Calculations on Ta_Fe in hcp iron [P63/mmc, No. 194] (1 of 36 replaced) with MVS yield a mean density of states in a window of roughly ±0.4 eV centred on E_F of 1.082 states/eV per atom, a spin polarization near the Fermi level of -71.98 %, a total magnetic moment per cell of 97.4 μ_B and a max. atomic spin moment m_s of 2.944 μ_B. With rev-vdW-DF2, we obtain for the (110) TaTcIrAl surface [F-43m, No. 216] (thickness t = 8.7 Å) (remark: doubtful: it includes the strain energy of another functional's geometry) a specific surface energy of 2.9 J/m^2. Calculations on the (100) Ba2Y2Bi2S surface [I4/mmm, No. 139] (thickness t = 12.9 Å) with PET-OMat-S (machine-learned potential) yield a specific surface energy of 0.4 J/m^2. Calculations on MgCd3Ga5 [Fmm2, No. 42] with HSE06 yield a ΔH_f of 0.0 eV atom⁻¹.